SrAg2NpCl8 (P-1) by r2SCAN+rVV10 -> NN Ag–Cl separation 2.48 angstrom, NN Np–Cl separation 2.58 angstrom, NN Sr–Cl separation 2.84 angstrom
CdC4O4·2H2O (P21/c) by r2SCAN+rVV10 -> NN H–O separation 0.98 angstrom, NN C–O separation 1.25 angstrom, NN Cd–O separation 2.22 angstrom
CaAu4Al8Si (P4mm) by DFT-r2SCAN -> NN Au–Si separation 2.46 angstrom, NN Au–Al separation 2.57 angstrom, NN Ca–Si separation 3.22 angstrom
Tl2ReI2Cl4 (C2/m) by r2SCAN+rVV10 -> NN Re–Cl separation 2.36 angstrom, NN Re–I separation 2.73 angstrom, NN Tl–Cl separation 3.33 angstrom